| Formula | Case | Method | Remark | Binding energy Eb of the hafnium 4f7/2 level with respect to the vacuum level of the surface without adsorbates (calibrated to one measured line) [eV] |
|---|---|---|---|---|
| hydroxylated monoclinic HfO2(001), with 7.6 bridging OH per nm² | surface Hf atom (bonded to 6 O, and to O of the adsorbate; 1.1 Å below the adsorbate-free surface's top heavy atom) beside intact adsorbed HCOOH, coverage 0.95 per nm² | r2SCAN ΔSCF on r2SCAN+rVV10 geometries | its lab check passed, but had no case like this; its calibration, in a metal, may not carry over; at best metastable, as a reacted form is lower; less sure for a transition metal in a compound | 21.49 |